Calculated properties

## NbNi2Al5 (space group I4/mmm, no. 139)
HSE06 results
remark: without LO-TO splitting
top zone-centre optical mode: 374 1/cm